crystal & case & theory & remark & result \\
\hline
Al2O3 (amorphous, 7.2 surface OH per nm²) & surface O atom (bonded to H and 2 Al; donating an H bond to O; 2.5 Å below the adsorbate-free surface's top heavy atom) beside intact adsorbed AlCl3, 0.90 nm⁻² coverage & HSE06 ΔSCF on r2SCAN+rVV10 geometries & its lab check passed, but had no case like this; one small patch, and a learned potential made the glass; the surface is metastable, as it has a lower form; a bond of the surface opens & core-level O 1s binding energy (from the vacuum level of the adsorbate-free surface, calibrated to one measured line) 538.01 eV; core-level O 1s binding-energy shift (relative to the substrate's own line) 2.02 eV \\
HfO2 (amorphous, 6.7 surface OH per nm²) & O atom (bonded to Mo, and to Hf of the surface) of intact adsorbed MoO2Cl2, 0.84 nm⁻² coverage & r2SCAN ΔSCF on r2SCAN+rVV10 geometries & its lab check passed, but had no case like this; one small patch, and a learned potential made the glass & core-level O 1s binding energy (from the vacuum level of the adsorbate-free surface, calibrated to one measured line) 535.55 eV; core-level O 1s binding-energy shift (relative to the substrate's own line) 1.20 eV; initial-state part of the O 1s shift (relative to the substrate's own line) 1.46 eV; final-state (screening) part of the O 1s shift (relative to the substrate's own line) -0.26 eV \\
amorphous SiO2 with 4.1 OH per nm² & O atom (in C5H13O2Si; bonded to C and Si; accepting an H bond from O; one of 2 alike) of the adsorbed product of the step O-H* + Si(nPr)(OMe)3 → O-Si(nPr)(OMe)2* + MeOH, coverage 0.69 per nm² & PBEsol ΔSCF on r2SCAN+rVV10 geometries & its lab check passed, but had no case like this; one small patch, and a learned potential made the glass; the surface is metastable, as it has a lower form; the product may have lower forms & core-level O 1s binding energy (from the vacuum level of the adsorbate-free surface, calibrated to one measured line) 538.64 eV; core-level O 1s binding-energy shift (relative to the substrate's own line) 0.48 eV \\
(2×2)-O_hcp/Ru(0001) at θ_O = 0.25 & O atom (bonded to C, and to Ru of the surface) of intact adsorbed CF3COOH, 0.99 nm⁻² coverage & PBEsol ΔSCF on r2SCAN+rVV10 geometries & its lab check passed, but had no case like this & core-level O 1s binding energy (from the Fermi level, calibrated to one measured line) 532.33 eV \\
clean surface of InGaZnO4 in the amorphous phase & surface O atom (bonded to Ga, and to Si of the adsorbate; 0.2 Å above the adsorbate-free surface's top heavy atom) beside reacted SiH4 (split into SiH3 (on O) and H (on Ga)), 0.86 nm⁻² coverage & r2SCAN ΔSCF on r2SCAN+rVV10 geometries & its lab check passed, but had no case like this; one small patch, and a learned potential made the glass; other products may be lower & core-level O 1s binding energy (from the vacuum level of the adsorbate-free surface, calibrated to one measured line) 536.42 eV; core-level O 1s binding-energy shift (relative to the substrate's own line) 0.39 eV; initial-state part of the O 1s shift (relative to the substrate's own line) -0.66 eV; final-state (screening) part of the O 1s shift (relative to the substrate's own line) 1.05 eV \\
nitrided SiO2/Si(001) & mean line of the regular O atoms inside the amorphous SiO2 in a stack & r2SCAN ΔSCF on HSE06 geometries & one small model of the interface & core-level O 1s binding energy (from the valence band maximum of Si, calibrated to one measured line) 532.53 eV \\
monoclinic HfO2(010) between W(110) electrodes with 5.6 more O per nm² & O atom (bonded to 2 Hf at 2.09 to 2.21 Å and 2 W at 2.17 to 2.23 Å; 1.8 Å into the monoclinic HfO2(010) from the electrode's outer plane) in a stack & r2SCAN ΔSCF & atoms' shifts narrowly missed their lab check; one small model of the interface; the oxide's binding energies are probably too high & core-level O 1s binding energy (from the Fermi level, calibrated to one measured line) 530.96 eV \\
monoclinic HfO2(010) slab contacted on both sides by TiN(001), with a surplus of 7.5 O atoms nm⁻² & O atom (bonded to 2 Ti at 1.87 to 1.98 Å and 1 Hf at 2.03 Å; 1.6 Å into the monoclinic HfO2(010) from the electrode's outer plane) in a stack & PBEsol ΔSCF on r2SCAN geometries & atoms' shifts narrowly missed their lab check; one small model of the interface; the oxide's binding energies are probably too high & core-level O 1s binding energy (from the Fermi level, calibrated to one measured line) 529.95 eV \\
Ir(111) slab with a p(2×2) array of O adatoms in threefold fcc positions (¼ monolayer) & O atom (in C2H5O; bonded to C, and to Ir of the surface) of reacted Si(OEt)4 (split into C6H15O3Si (on Ir and O) and C2H5O (on Ir)), 0.98 nm⁻² coverage & r2SCAN ΔSCF on r2SCAN+rVV10 geometries & its lab check passed, but had no case like this; other products may be lower & core-level O 1s binding energy (from the Fermi level, calibrated to one measured line) 529.55 eV \\
monoclinic ZrO2(-111) hydroxylated to 4.5 bridged OH groups/nm² & O atom (bonded to Mo; accepting an H bond from O) of intact adsorbed MoO2Cl2, 0.75 nm⁻² coverage & r2SCAN ΔSCF on r2SCAN+rVV10 geometries & its lab check passed, but had no case like this; a bond of the surface opens & core-level O 1s binding energy (from the vacuum level of the adsorbate-free surface, calibrated to one measured line) 535.64 eV; core-level O 1s binding-energy shift (relative to the substrate's own line) 0.97 eV; initial-state part of the O 1s shift (relative to the substrate's own line) 1.35 eV; final-state (screening) part of the O 1s shift (relative to the substrate's own line) -0.38 eV \\
fluorinated (110)-oriented rutile GeO2 with surface F densities of 5.6 nm⁻² (terminal) and 5.6 nm⁻² (bridging) & surface O atom (bonded to 3 Ge; 1.8 Å below the surface's top heavy atom; one of 12 alike) & r2SCAN ΔSCF on r2SCAN+rVV10 geometries & its lab check passed, but had no case like this & core-level O 1s binding energy (from the vacuum level, calibrated to one measured line) 539.34 eV; core-level O 1s binding-energy shift (relative to the substrate's own line) 0.03 eV; initial-state part of the O 1s shift (relative to the substrate's own line) -0.16 eV; final-state (screening) part of the O 1s shift (relative to the substrate's own line) 0.19 eV \\